DFT results

At the DFT-PBEsol level, BaCaBeSb2 [Cmc21] (at 0.5 GPa) shows an atomic volume of 29 Å3/atom.

According to hybrid DFT (HSE06), Ba2SrMgO [No. 123] has an atomic volume of 34 Å3/atom.

According to DFT (r2SCAN), Pd2ZnAl [P4/mmm] (on the lattice of Pd2AuAl) has an electronic DOS in a window of about ±0.2 eV centered on the Fermi energy of 0.388 states/eV per atom, an average Fermi velocity of 7.343 10⁵ m/s, a ħω_p (directional average) of 6.970 eV, an intraband plasma energy for polarisation parallel to the basal plane of 6.005 eV, a c-axis Drude plasma frequency of 8.580 eV and a ⟨ρλ⟩ (orientational average) of 9.687 10⁻¹⁶ Ω m².

According to hybrid DFT (HSE06), MgSnF6 [Fm-3m] has an atomic volume of 15 Å3/atom.

According to DFT (LDA), MgMnO3 [R-3] (remark: not the ground state; doubtful: it includes the strain energy of another functional's geometry) has an E_form of -2.4 eV atom⁻¹.

According to DFT-PBEsol, Li2ClBr [No. 115] has a computed E_gap of 5.1 eV.

At the SCAN level, AuGaSn [No. 216] (remark: doubtful: it includes the strain energy of another functional's geometry) shows an E_form of -0.2 eV atom⁻¹.

At the DFT-PBEsol level, BaPb2SnTe4 [No. 10] (remark: doubtful) shows a hole effective mass mh* harmonically averaged over directions of 0.171 mₑ.

According to r2SCAN+rVV10, HfPdNiCu [No. 47] has an electronic DOS in a window of about ±0.2 eV centered on the Fermi energy of 0.710 states/eV per atom and an average Fermi velocity of 3.070 10⁵ m/s.

According to hybrid DFT (HSE06), MgHg2Te3 [No. 44] (at p = 2 GPa) (remark: without LO-TO splitting) has an ω_max(Γ) of 264 cm⁻¹.

At the r2SCAN+D4 level, cubic zinc peroxide ((110) plane strained biaxially by +1%, remaining dimensions unchanged) (remark: without LO-TO splitting) shows an ω_max(Γ) of 875 cm⁻¹.

According to hybrid DFT (HSE06), TiRh2 [P63/mmc] has an atomic volume of 14 Å3/atom.